Simulation summary

| Crystal | Symmetry | Functional | Remark | Electron effective mass [m_e] |
|---|---|---|---|---|
| monoclinic BaSe2Te | Cc, No. 9 | EV93 | doubtful | 0.85 |
| KCu3SSe | P3m1 | MS0 | - | 0.38 |
| trigonal InGeSbI6 | P312, No. 149 | DFT-PBEsol | - | 0.36 |
| tetragonal Cu4HfTe4 | I-42m, No. 121 | r2SCAN+SOC | - | 0.77 |
| orthorhombic Ga3AlP3Sb | Amm2, No. 38 | r2SCAN+D3(BJ) | - | 0.13 |
| trigonal RbKNaRhH6 | P3m1, No. 156 | BLYP | - | 0.92 |
| CdZn3Te3S | Amm2 | DFT-PBEsol | - | 0.10 |
| monoclinic Cs4Pt2S2TeSe | Cm, No. 8 | rMGGAC | doubtful | 1.06 |
| triclinic BiSbO4 | P1, No. 1 | DFT-PBEsol | - | 0.88 |
| tetragonal LiBiF4 | I4_1/amd, No. 141 | DFT-PBEsol | - | 1.02 |
| rhombohedral GaAsO3 | R3m, No. 160 | DFT-PBEsol | - | 0.36 |
| trigonal SrBaNI | P-3m1, No. 164 | DFT-PBEsol | - | 0.82 |
| tetragonal SrCa5Ge2O2 | I4/mmm, No. 139 | DFT-HSE06 | - | 0.06 |
| monoclinic MoWOF8 | Cm, No. 8 | TM | doubtful | 3.74 |
| orthorhombic BeHgS2 | Pmc2_1, No. 26 | DFT-r2SCAN | - | 0.21 |
| rhombohedral CaHgSe2 | R-3m, No. 166 | PBEsol+D3(BJ) | - | 0.10 |
| rhombohedral Na3AuTe2 | R-3c, No. 167 | DFT-HSE06 | - | 0.33 |
| Cs2RbRhCl6 | Fm-3m | DFT-PBEsol | - | 0.78 |
| trigonal TlCdRhCl6 | P312, No. 149 | DFT (LDA) | - | 1.11 |
| rhombohedral RbInC2O6 | R-3, No. 148 | r2SCAN+D3(BJ) | doubtful | 0.86 |
| hexagonal TiSiO4 | P6_3mc, No. 186 | DFT-HSE06 | - | 2.69 |
| monoclinic CsRbLi4Cl6 | C2/m, No. 12 | SCAN | - | 0.44 |
| tetragonal MgSnZn2Te4 | I-4, No. 82 | BEEF-vdW | - | 0.33 |
| trigonal CsCdYF6 | P312, No. 149 | r2SCAN+D3(BJ)-ATM+SOC | - | 0.64 |